First-principles data

When Rh₇Ti (Fm3̄m, no. 225) is calculated with DFT-r2SCAN, the spin polarisation of the current, negative for the minority spin is 0.00 %, the lowest plasma frequency of any direction is 6.86 eV, the highest plasma frequency of any direction is 6.86 eV, the resistivity times mean free path is 6.2 10⁻¹⁶ Ω m², the resistivity times mean free path, along the best axis is 6.2 10⁻¹⁶ Ω m² and the resistivity times mean free path, along the worst axis is 6.2 10⁻¹⁶ Ω m².
We ran DFT-r2SCAN on PtBa₃ (R3̄, no. 148) and found that its density is 4.83 g/cm³, its energy above competing phases is -15 meV/atom, its cohesive energy is 3.52 eV/atom and its states at Fermi level is 0.46 per eV per atom.
We ran r²SCAN, quasi-harmonic to first order on orthorhombic ZrCaO₃ (Pnma, no. 62) and found that its mean linear thermal expansion at 300 K by r2SCAN is 8.6 10⁻⁶/K, its mean linear thermal expansion from 300 to 1000 K by r2SCAN is 9.8 10⁻⁶/K, its mean Grüneisen parameter at 300 K by r2SCAN is 1.59 and its thermal pressure coefficient at 300 K by r2SCAN is 4.10 MPa/K. In experiments on ZrCaO3 (Pnma), the linear thermal expansion coefficient is 10.5 10⁻⁶/K (mean over a temperature range).
We ran DFT-r2SCAN on Ni₄LaSb₃O₁₂ (P1, no. 1) and found that its largest atomic moment is 1.61 μB, its magnetisation is 0.00 T and its lead of parallel spins over the best other order is -59 meV per magnetic atom.
When Al₁₈In₁₇ZnP₃₆ (Pm, no. 6) is calculated with r²SCANh, the volume is 23 Å³/atom.
We ran r²SCAN+rVV10 on HfAl2Ge (I4/mmm) and found that its density is 7.55 g/cm³, its energy above competing phases is 27 meV/atom, its cohesive energy is 4.96 eV/atom and its states at Fermi level is 0.35 per eV per atom.
We ran r²SCAN+U on BaNi₂As₂O₈ (R3̄, no. 148) and found that its density is 5.26 g/cm³ and its energy above competing phases is -30 meV/atom.
When V₂La₅O₁₂(101̄) (C2, no. 5) is calculated with r²SCAN+U, the adsorption energy of H on an anion is -0.65 eV.